First-principles data

| Compound | Case | Theory | Remark | BE(Zn 2p3/2) relative to E_vac of the surface prior to adsorption (single-line experimental calibration) [eV] |
|---|---|---|---|---|
| adsorbate-free wurtzite-type ZnO(10-10) | surface Zn atom (bonded to 3 O, and to O of the adsorbate; level with the adsorbate-free surface's top heavy atom) beside intact adsorbed MeOH, coverage 0.75 per nm² | HSE06 ΔSCF on r²SCAN+rVV10 geometries | its calibration, in a metal, may not carry over | 1026.36 |